First-principles data

We ran WC on Cd4OSe2S (Pc) (remark: doubtful: it includes the strain energy of another functional's geometry) and found that its enthalpy of mixing ΔH_mix from the Pmn21 end members Cd4OS3 and Cd4OSe3 is -0.725 meV per atom.